Computed values

According to r2SCAN, YSc4S6 (space group Cmcm) has a spectral reflectance R(λ) at 450 nm of 14 %, a spectral reflectance R(λ) at 550 nm of 9 %, a spectral reflectance R(λ) at 633 nm of 29 % and a spectral reflectance R(λ) at 650 nm of 36 %.
At the r2SCAN level, orthorhombic ScRuIn (space group Cmcm, no. 63) shows a spectral reflectance R(λ) at 450 nm of 51 %, a spectral reflectance R(λ) at 550 nm of 54 %, a spectral reflectance R(λ) at 633 nm of 51 % and a spectral reflectance R(λ) at 650 nm of 51 %.
At the r2SCAN level, trigonal ScHf2Ru3 (space group P-3m1, no. 164) shows a spectral reflectance R(λ) at 450 nm of 44 %, a spectral reflectance R(λ) at 550 nm of 48 %, a spectral reflectance R(λ) at 633 nm of 53 % and a spectral reflectance R(λ) at 650 nm of 54 %.
At the r2SCAN level, tetragonal ThNiAs (space group I4_1md, no. 109) shows a spectral reflectance R(λ) at 450 nm of 41 %, a spectral reflectance R(λ) at 550 nm of 48 %, a spectral reflectance R(λ) at 633 nm of 46 % and a spectral reflectance R(λ) at 650 nm of 46 %.
According to r2SCAN, ScNiPdGa (space group F-43m) has a spectral reflectance R(λ) at 450 nm of 40 %, a spectral reflectance R(λ) at 550 nm of 43 %, a spectral reflectance R(λ) at 633 nm of 51 % and a spectral reflectance R(λ) at 650 nm of 53 %.
At the r2SCAN level, orthorhombic YNi2Al10 (space group Cmcm, no. 63) shows a spectral reflectance R(λ) at 450 nm of 64 %, a spectral reflectance R(λ) at 550 nm of 66 %, a spectral reflectance R(λ) at 633 nm of 67 % and a spectral reflectance R(λ) at 650 nm of 68 %.
At the r2SCAN level, orthorhombic Ba4Ag3Zn (space group Pmm2, no. 25) shows a spectral reflectance R(λ) at 450 nm of 43 %, a spectral reflectance R(λ) at 550 nm of 53 %, a spectral reflectance R(λ) at 633 nm of 61 % and a spectral reflectance R(λ) at 650 nm of 63 %.
According to r2SCAN, tetragonal MoPt14Cu (space group P4/mmm, no. 123) has a spectral reflectance R(λ) at 450 nm of 71 %, a spectral reflectance R(λ) at 550 nm of 75 %, a spectral reflectance R(λ) at 633 nm of 77 % and a spectral reflectance R(λ) at 650 nm of 78 %.
According to r2SCAN, Y4In5 (space group P63/mcm) has a spectral reflectance R(λ) at 450 nm of 55 %, a spectral reflectance R(λ) at 550 nm of 62 %, a spectral reflectance R(λ) at 633 nm of 63 % and a spectral reflectance R(λ) at 650 nm of 63 %.
At the r2SCAN level, tetragonal Pd7InBi2 (space group I4/mmm, no. 139) shows a spectral reflectance R(λ) at 450 nm of 56 %, a spectral reflectance R(λ) at 550 nm of 64 %, a spectral reflectance R(λ) at 633 nm of 66 % and a spectral reflectance R(λ) at 650 nm of 66 %.
According to r2SCAN, cubic Ta6RhPt (space group Pm-3, no. 200) has a spectral reflectance R(λ) at 450 nm of 70 %, a spectral reflectance R(λ) at 550 nm of 63 %, a spectral reflectance R(λ) at 633 nm of 63 % and a spectral reflectance R(λ) at 650 nm of 63 %.
At the r2SCAN level, tetragonal NaAlGe (space group P4/nmm, no. 129) shows a spectral reflectance R(λ) at 450 nm of 53 %, a spectral reflectance R(λ) at 550 nm of 43 %, a spectral reflectance R(λ) at 633 nm of 39 % and a spectral reflectance R(λ) at 650 nm of 39 %.